DFT results

clinopyroxene MnNaGe2O6 by r2SCAN+U shifted to the HSE06 gap -> refractive index at 589 nm approximately along c* 1.80, nb(589 nm) 1.94, 589 nm refractive index along an indicatrix axis inclined at 6° to a 1.96
C6H13NO4 [P2/c, No. 13] by r2SCAN+rVV10 shifted to the HSE06 gap -> 589 nm refractive index along an indicatrix axis inclined at 31° to a 1.44, nb(589 nm) 1.52, n(589 nm) at 59° from c 1.58